Computed values

At the phonons at Γ and the response to a field (r2SCAN) level, Ba<sub>4</sub>In<sub>2</sub>Te<sub>2</sub>Se<sub>5</sub> (space group P4/mbm, #127) shows a total (electronic + ionic) dielectric constant passed to AMSET of 14.2 and an effective POP energy of 18 meV.